First-principles data

| Crystal | Case | Theory | Hirshfeld charge q(Sc) [e] | Hirshfeld spin density on Sc |
|---|---|---|---|---|
| gaseous ScEt2(OH)⁻ | doublet, rearranged, anion of: diethyl(hydroxo)scandium | ωB97X-D3(BJ) | 0.14 | 0.89 |